| formula | space group | functional | net moment [μB/atom] | expt. |
|---|---|---|---|---|
| Li2Sr2C6Se3 | No. 164 | r²SCAN+rVV10 | 0.00 | - |
| Na3Cu2(PO4)3 | No. 15 | r2SCAN meta-GGA | 0.00 | - |
| SrAgSb | No. 187 | r2SCAN meta-GGA | 0.00 | - |
| KAu2Bi | No. 59 | r2SCAN meta-GGA | 0.00 | - |
| MgFeTi4O10 | No. 38 | r²SCAN+U | 0.00 | - |
| rutile FeF2 | - | r²SCAN+U+rVV10 | 0.00 | FeF2 (amorphous): saturation moment per atom 1.3 μB (film, approximate; saturated at high field, below 21 K, magnetization) |
| ThOS | No. 129 | r²SCAN+rVV10 | 0.00 | - |
| LiMn6Ga4Sn2 | No. 38 | r2SCAN meta-GGA | 0.00 | - |